{"compound": "NbCr(110)", "space_group": "Pm-3m, no. 221", "system": "d_slab = 10.8 Å", "method": "WC", "average DOS within approximately ±0.2 eV of the Fermi level [states/eV per atom]": 1.144}
{"compound": "Sr2Zn2Sb2O", "space_group": "P63/mmc, no. 194", "system": "point defect In_{Zn}, on 1 of 12 sublattice sites", "method": "r²SCAN+D3(BJ)", "remark": "doubtful: it includes the strain energy of another functional's geometry", "substitutional energy [eV]": 1.29}
{"compound": "ordered MoS1.5Te0.5", "space_group": "P-3m1, no. 164", "system": "neutral point defect V_{Te}, 36-atom supercell, referenced to the pure elements", "method": "rev-vdW-DF2", "energy of formation [eV]": 1.43}
{"compound": "Mg2ZnSi", "system": "(010) slab, slab thickness of about 8 Å, indexed in the ordered cell, Mg atoms nearest the surface replaced with Cd", "method": "PBEsol", "average DOS within approximately ±0.2 eV of the Fermi level [states/eV per atom]": 0.428}
{"compound": "KNaSmNbO5", "space_group": "P4/nmm", "system": "neutral K vacancy, 36-atom cell, from the pure elements", "method": "PBEsol", "energy of formation [eV]": 2.67}
{"compound": "Mg2Sc3MnS8", "space_group": "R-3m, no. 166", "method": "HSE06", "average DOS within approximately ±0.4 eV of the Fermi level [states/eV per atom]": 0.131, "degree of spin polarisation around EF [%]": 99.93, "maximum atom-resolved spin moment [μ_B]": 4.169}
{"compound": "BaPb3Ca4Te8", "space_group": "I4/mmm, no. 139", "method": "r2SCAN", "mean atomic volume [A^3/atom]": 35.1}
{"compound": "Ca2PdAu(010)", "space_group": "P21/m, no. 11", "system": "d_slab = 8.9 Å", "method": "r2SCAN", "average DOS within approximately ±0.2 eV of the Fermi level [states/eV per atom]": 0.477}
{"compound": "TiMo(001)", "space_group": "Pmmn, no. 59", "system": "d_slab = 8.9 Å", "method": "r2SCAN", "average nearest-neighbour interatomic distance [Å]": 2.645, "slab thickness between the outermost nuclei [Å]": 6.588, "shortest nearest-neighbor distance [Å]": 2.567}
{"compound": "Cu3InTiSe4", "space_group": "P-43m", "method": "M06-SX", "theoretical band-gap energy [eV]": 2.28}
{"compound": "Ca2Ir3PdGe4", "space_group": "P-4m2", "system": "neutral Ge interstitial, 30-atom cell", "method": "HSE06", "average DOS within approximately ±0.4 eV of the Fermi level [states/eV per atom]": 0.377}
{"compound": "Zr5Ru", "space_group": "C2/m", "method": "PBEsol", "average DOS within approximately ±0.4 eV of the Fermi level [states/eV per atom]": 1.151}